Within HSE06, a random alloy of In0.375Ga0.625Se in P-6m2 is found to have a calculated energy gap of 1.5 eV.
V_O in cubic dysprosium sesquioxide was studied in r²SCAN with HSE06 band edges, where its FWHM at 300 K of the luminescence from hole capture by a centre of charge +1 equals 0.60 eV.
Mg on Ge's site in MgGeTeO6 in P-31c (in equilibrium with the phases into which the crystal would decompose) was studied in r²SCAN with HSE06 band edges, where its formation energy in the -1 charge state with the Fermi level at the valence band maximum equals 5.29 eV and its formation energy in the -2 charge state with the Fermi level at the valence band maximum equals 7.73 eV.
Within HSE06, the V_In–Zn_In complex in bixbyite diindium trioxide (remark: the host may rearrange around Zn_In–v_In(+2); another spin is within 0.1 eV) is found to have a μ_spin(q = +2) of 4 Bohr magnetons.
Within HSE06, a (100) slab of TiAuIn in F4̄3m (outermost layer Au, subsurface TiIn, from the bulk band edges) is found to have an E_vac − E_VBM of 4.9 eV.
Within r2SCAN, a (001) slab of TmAu₃ in Pmmn (outermost layer 2 Au, subsurface TmAu) is found to have an electron work function of 4.3 eV.
Within r²SCAN+rVV10 with HSE06 band edges, Al on Sn's site in Al4SnSe7 in Pc is found to have a N_unpaired (q = +1) of 0.00, a N_unpaired (q = 0) of 1 and a N_unpaired (q = -1) of 0.00.
Cl_O in C3A (Ca₃Al₂O₆) in I4/mmm (crystallographic site 4e at (0, 0, 0.3), synthesis conditions most favoring the defect) was studied in r²SCAN with HSE06 band edges, where its defect formation energy at mid-gap equals 2.04 eV.
A (110) slab of ordered CdTe₀.₇₅S₀.₂₅ in Pmn2₁ (outermost layer Te, subsurface Cd and Te, from the bulk band edges) was studied in r²SCAN+rVV10, where its E_vac − E_CBM equals 4.4 eV.
Within HSE06, the Hᵢ–Zn_Si complex in diamond cubic elemental silicon in Fd3̄m (remark: at or just beyond a band edge in HSE06) is found to have an E(+/0) - E_VBM of -0.06 eV and an E_CBM - E(+/0) of 1.21 eV.
S_Bi in potassium bismuth disulfide (KBiS₂) in R3̄m (growth conditions giving the lowest defect formation energy) was studied in r²SCAN+rVV10 with HSE06 band edges (remark: further charges may be stable), where its defect formation energy at mid-gap equals 1.66 eV.
Within r2SCAN, C on Si's site next to a vacancy of N in β-Si3N4 in P63/m (remark: C_Si–v_N(-3) can rearrange into a lower defect; C_Si–v_N can rearrange into a lower defect) is found to have a complex binding energy (C_Si′′ + V_N′ → (C_Si–V_N)′′′, positive if bound) of 1.70 eV.
A (001) slab of Sc₅SiS₄ in I4/m (outermost layer Sc₅SiS₄, subsurface Sc₅SiS₄) was studied in r2SCAN, where its electron work function equals 3.1 eV.
V_O in titanium(IV) oxide-II was studied in HSE06 (remark: further charges may be stable), where its E(2+/+) - E_VBM equals 3.57 eV and its E_CBM - E(2+/+) equals 0.63 eV.
The (010) surface of KCa(NH2)3 in P21/c (ending in H over KNH3) was studied in r2SCAN, where its direction-averaged surface stress (tensile positive) equals 0.2 N/m.
A (011) slab of PuCoAl in Amm2 (outermost layer Pu, subsurface Co, Al and PuCoAl) was studied in r2SCAN, where its specific surface energy equals 1.5 J/m2.
Within r²SCAN with HSE06 band edges, Se on Bi's site in rhombohedral AgBiSe2 in R-3m (in the growth that favours it most) is found to have a defect formation energy at mid-gap of 1.07 eV.
N_Te in ordered BeTe₀.₅S₀.₅ in I4̄2d (growth conditions giving the lowest defect formation energy) was studied in r²SCAN with HSE06 band edges, where its defect formation energy at mid-gap equals 1.79 eV.
Li_Zn in ZnGaON in Pca2₁ was studied in r²SCAN with HSE06 band edges (remark: further charges may be stable), where its N_unpaired (q = 0) equals 1 and its N_unpaired (q = -1) equals 0.00.
Within r2SCAN, the (111) surface of PrFe4Sb12 in Im-3 (ending in half a plane of Fe over 3 Sb) is found to have a mean surface excess energy per unit area of 0.87 J/m2 and a mean direction-averaged surface stress (tensile positive) of 0.4 N/m.
A (010) slab of LaRhIn₂ in Cmcm (outermost layer La, subsurface 2 In) was studied in r2SCAN, where its specific surface energy equals 0.9 J/m2.
Within HSE06, Hᵢ in Cu₂MgSnTe₄ in I4̄ is found to have an E(+/0) - E_VBM of 0.69 eV and an E_CBM - E(+/0) of 0.02 eV.
The (010) surface of anhydrite (CaSO4) in Cmcm (ending in 2 O over CaS, from the bulk band edges) was studied in HSE06, where its E_vac − E_VBM equals 8.5 eV.
Within r²SCAN with HSE06 band edges, Ag_Zr in m-zirconium(IV) oxide is found to have a zero-phonon line for hole capture in charge state -3 of 2.94 eV, an E_rel (h⁺ capture at q = -3) of 0.92 eV, an average phonon energy ⟨ħω⟩ for hole trapping at a defect of charge -3 of 57 meV, a classical nonradiative hole-trapping barrier (defect charge -3 before capture) of 1.12 eV, a peak photon energy emitted if hole capture by the -3 charge state is radiative of 2.02 eV and a FWHM at 300 K of the luminescence from hole capture by a centre of charge -3 of 0.60 eV.
Within r²SCAN with HSE06 band edges, P on C's site in Ho2Si4CN6 in P21/c (in the growth that favours it most) (remark: further charges may be stable) is found to have a formation energy in the +1 charge state with the Fermi level at the valence band maximum of 0.31 eV, a formation energy in the 0 charge state with the Fermi level at the valence band maximum of 4.11 eV and a formation energy in the -1 charge state with the Fermi level at the valence band maximum of 8.32 eV.
Within r2SCAN, VNiP in Pnma is found to have a net spin moment of 0.0 μ_B/atom.
A random alloy of Ga0.491Al0.509As in F-43m was studied in HSE06, where its calculated energy gap equals 2.1 eV.
Within r2SCAN, a (010) slab of monoclinic calcium ferrate(IV) (outermost layer 2 O, subsurface Ca) is found to have a local moment on the iron atoms nearest the surface of 2.79 Bohr magnetons.
A (001) slab of β-beryllium monoxide (outermost layer BeO, subsurface BeO) was studied in r2SCAN, where its energy of occupied surface states above the valence band maximum equals 0.23 eV, its energy of the lowest unoccupied surface state below the CBM equals 1.61 eV and its direction-averaged surface stress (tensile positive) equals -0.6 N/m.
Within HSE06, B on C's site next to Sc on Si's site in 4H-SiC in P63mc (remark: B_C–Sc_Si can rearrange into a lower defect; shallow levels aren't counted) is found to have a min. stable charge state of -2 e.
Within r²SCAN with HSE06 band edges, In_Zn in zinc aluminate spinel in Fd3̄m (remark: further charges may be stable) is found to have a N_unpaired (q = +1) of 0.00 and a N_unpaired (q = 0) of 1.
The (100) surface of Sc4GeS2 in Cmcm (ending in Sc4GeS2 over Sc4GeS2) was studied in r2SCAN, where its direction-averaged surface stress (tensile positive) equals -0.1 N/m.